Measurements on Sb2Te3 (R-3m) find a density of 6.5 g/cm³ (300 K) and a cohesive energy of 2.53 eV per atom (heats of formation). Calculations on rhombohedral Sb2Te3 [R-3m, No. 166] (treated as non-magnetic) with r2SCAN+rVV10 yield a density of 6.33 g/cm³ and a cohesive energy of 2.75 eV/atom.